Simulation summary

SG4 gives Li$_2$SrAsH (Cmcm) a calculated direct gap E$_g$,dir of 1.444 eV.
DFT-r2SCAN predicts that a (100) slab of K$_5$H$_4$F (Immm) (thickness t = 7.8 Å) has a calculated direct gap E$_g$,dir of 3.447 eV.
DFT-HSE06 predicts that the (001) surface of PtSbAs (P213) (6.2 Å film) has a calculated direct gap E$_g$,dir of 0.686 eV.
DFT-HSE06 gives a (010) slab of gallium aluminum arsenide GaAl$_2$As$_3$ (Cmc2$_1$) (thickness t = 10.4 Å) a calculated direct gap E$_g$,dir of 2.093 eV.
HISS predicts that a (010) slab of yttrium zirconium selenide YZrSe$_3$ (P2$_1$/m) (thickness t = 3.8 Å) has a calculated direct gap E$_g$,dir of 1.080 eV.
sX-LDA predicts that a (100) slab of ordered Sr$_{0.5}$Ca$_{0.5}$Te$_2$ (P4/nbm) (thickness t = 6.8 Å) has a calculated direct gap E$_g$,dir of 1.651 eV.
HSE12s gives a (11$\bar{2}$0) slab of KBiSSe (R3m) (thickness t = 6.2 Å) a calculated direct gap E$_g$,dir of 1.737 eV.
DFT-HSE06 predicts that a (010) slab of LiCNS (Pnma) (thickness t = 5.4 Å) (remark: doubtful: the cells may differ in a second way, such as a distortion that only some of them made, so their differences needn't come from the stated change) has a calculated direct gap E$_g$,dir of 5.089 eV.
DFT-HSE06 gives a sheet of SrPb2O2Cl2 (C2/m) (2 layers) a calculated direct gap E$_g$,dir of 3.717 eV.
N12 gives the (001) surface of Ca2NF (Fd-3m) (9.9 Å film) a calculated direct gap E$_g$,dir of 1.316 eV.
HISS predicts that a (11$\bar{2}$0) slab of yttrium palladium arsenide Y$_2$PdAs$_2$ (P6$_3$mc) (thickness t = 4.2 Å) has a calculated direct gap E$_g$,dir of 1.534 eV.
DFT-HSE06 gives a (100) slab of lithium silver chloride LiAg$_3$Cl$_4$ (I$\bar{4}$2m) (thickness t = 8.7 Å) a calculated direct gap E$_g$,dir of 3.542 eV.
r2SCAN+D4 predicts that a (100) slab of Na$_4$OI$_2$ (I4/mmm) (thickness t = 4.6 Å) has a calculated direct gap E$_g$,dir of 2.735 eV.
DFT-HSE06 predicts that potassium uranate (I4/mmm) has a calculated direct gap E$_g$,dir of 4.140 eV.
DFT-HSE06 predicts that a (010) slab of strontium disulfide (C2/c) (thickness t = 9.0 Å) has a calculated direct gap E$_g$,dir of 2.579 eV.
DFT-HSE06 gives the (11-20) surface of HfZr2S6 (P-3m1) (9.4 Å film) a calculated direct gap E$_g$,dir of 1.290 eV.